Bi₂O₂Te [R3m, No. 160] by rev-vdW-DF2 => energy of formation -0.8 eV/atom
C₆Co₂Tb₅ [R3̄m, No. 166] by GGA-PBE => energy of formation 0.4 eV/atom
PbCdI4 [P3m1] by r2SCAN+rVV10 => energy of formation -1.0 eV/atom
TaReS2Te2 [P-6m2] by PBE+D3(BJ) => energy of formation -0.3 eV/atom
ordered TaAs₀.₅P₀.₅ [Imm2, No. 44] by GGA-PBEsol => energy of formation -0.8 eV/atom
Hf2Zr2TiS10 [R-3m] by r2SCAN+rVV10 (remark: doubtful: it includes the strain energy of another functional's geometry) => energy of formation -1.5 eV/atom
C₈Si₇Ta [R3m, No. 160] by GGA-PBE => energy of formation -0.2 eV/atom
Au₂F₂O₅Pb₃ [I4/mmm, No. 139] by GGA-PBEsol => energy of formation -0.8 eV/atom